Computed values

Q: What does a learned potential, which relaxed it where DFT didn't give for IrTa2S6 in C2/m?
A: The MLIP-relaxed volume is 18.79 Å^3/atom, the energy of formation from structural optimisation using only a machine-learning force field is -0.899 eV per atom and the ML-predicted energy above hull at the ML-relaxed geometry is 89 meV atom⁻¹.

Task: estimate the a learned potential, which relaxed it where DFT didn't result for KAg2LaCl6 in P-1.
Answer: MLIP-relaxed volume 23.47 Å^3/atom, energy of formation from structural optimisation using only a machine-learning force field -1.794 eV per atom and ML-predicted energy above hull at the ML-relaxed geometry 49 meV atom⁻¹